DFT results

| formula | symmetry | system | functional | remark | result | observed |
|---|---|---|---|---|---|---|
| MgNi₂La | R3̄m | fixed LaNi₂In cell | r2SCAN meta-GGA | - | resistivity from phonons at 300 K (in the basal plane) 25.59 μΩ cm; resistivity from phonons at 300 K (along c) 71.16 μΩ cm; electron-phonon coupling constant λ 0.388; electrons' mean free path at 300 K 4.954 nm | - |
| TaTi₂B₆ | P6/mmm | - | r2SCAN meta-GGA | - | resistivity from phonons at 300 K (in the basal plane) 5.314 μΩ cm; resistivity from phonons at 300 K (along c) 5.290 μΩ cm; electron-phonon coupling constant λ 0.259; electrons' mean free path at 300 K 19.15 nm | - |
| CuTi₂ZrO | I4/mcm | - | r2SCAN meta-GGA | - | resistivity from phonons at 300 K (in the basal plane) 107.0 μΩ cm; resistivity from phonons at 300 K (along c) 69.20 μΩ cm; electron-phonon coupling constant λ 0.570; electrons' mean free path at 300 K 1.812 nm | - |
| CaSc3 | P-6m2 | - | DFT (PBEsol) | doubtful | resistivity from phonons at 300 K (in the basal plane) 120.6 μΩ cm; resistivity from phonons at 300 K (along c) 175.4 μΩ cm; electron-phonon coupling constant λ 0.439; electrons' mean free path at 300 K 1.800 nm | - |
| AlZr₂N | R3m | fixed Zr₂GaN cell | DFT (PBEsol) | - | resistivity from phonons at 300 K (in the basal plane) 19.29 μΩ cm; resistivity from phonons at 300 K (along c) 41.15 μΩ cm; electron-phonon coupling constant λ 0.329; electrons' mean free path at 300 K 7.309 nm | - |
| PtAu | R-3m | - | DFT (PBEsol) | - | resistivity from phonons at 300 K (in the basal plane) 4.283 μΩ cm; resistivity from phonons at 300 K (along c) 3.256 μΩ cm; electron-phonon coupling constant λ 0.183; electrons' mean free path at 300 K 26.08 nm | Au0.5Pt0.5 (alloy): resistivity = 43.5 μΩ cm (quenched single-phase solid solution, approximate maximum near 50% Au) |
| AlLa₂Mg | P4/mmm | - | DFT (PBEsol) | - | resistivity from phonons at 300 K (in the basal plane) 120.3 μΩ cm; resistivity from phonons at 300 K (along c) 76.60 μΩ cm; electron-phonon coupling constant λ 1.074; electrons' mean free path at 300 K 2.273 nm | - |
| V₂ZrN | P4/nmm | fixed ZrTa₂N cell | DFT (PBEsol) | doubtful | resistivity from phonons at 300 K (in the basal plane) 116.8 μΩ cm; resistivity from phonons at 300 K (along c) 167.7 μΩ cm; electron-phonon coupling constant λ 1.135; electrons' mean free path at 300 K 1.134 nm | - |
| LaPt3Cu2 | P6/mmm | - | r2SCAN meta-GGA | doubtful | resistivity from phonons at 300 K (in the basal plane) 31.17 μΩ cm; electron-phonon coupling constant λ 0.390; electrons' mean free path at 300 K 7.249 nm | - |
| 1T-NiTe₂ | P3̄m1 | - | r2SCAN meta-GGA | - | resistivity from phonons at 300 K (in the basal plane) 25.03 μΩ cm; resistivity from phonons at 300 K (along c) 26.88 μΩ cm; electron-phonon coupling constant λ 0.477; electrons' mean free path at 300 K 6.387 nm | - |
| VMoC₂ | P6₃/mmc | - | r2SCAN meta-GGA | - | resistivity from phonons at 300 K (in the basal plane) 45.40 μΩ cm; resistivity from phonons at 300 K (along c) 75.30 μΩ cm; electron-phonon coupling constant λ 0.877; electrons' mean free path at 300 K 1.811 nm | - |
| Ni₂CuSi | P4/mmm | - | r2SCAN meta-GGA | - | resistivity from phonons at 300 K (in the basal plane) 13.25 μΩ cm; resistivity from phonons at 300 K (along c) 7.261 μΩ cm; electron-phonon coupling constant λ 0.287; electrons' mean free path at 300 K 8.791 nm | - |
| Mo₂Nb₃HfN₆ | P3m1 | - | r2SCAN meta-GGA | - | resistivity from phonons at 300 K (in the basal plane) 68.23 μΩ cm; resistivity from phonons at 300 K (along c) 2156 μΩ cm; electron-phonon coupling constant λ 1.455; electrons' mean free path at 300 K 1.810 nm | - |
| Al₂CuV | P4/mmm | fixed VPtAl₂ cell | r2SCAN meta-GGA | - | resistivity from phonons at 300 K (in the basal plane) 11.70 μΩ cm; resistivity from phonons at 300 K (along c) 10.32 μΩ cm; electron-phonon coupling constant λ 0.133; electrons' mean free path at 300 K 17.18 nm | - |
| Pt₂Ge | I4/mmm | fixed Pt₂Si cell | DFT (PBEsol) | - | resistivity from phonons at 300 K (in the basal plane) 5.732 μΩ cm; resistivity from phonons at 300 K (along c) 3.915 μΩ cm; electron-phonon coupling constant λ 0.297; electrons' mean free path at 300 K 30.99 nm | - |
| AlCuPt₂ | P4/mmm | - | r2SCAN meta-GGA | - | resistivity from phonons at 300 K (in the basal plane) 12.35 μΩ cm; resistivity from phonons at 300 K (along c) 8.999 μΩ cm; electron-phonon coupling constant λ 0.171; electrons' mean free path at 300 K 19.59 nm | - |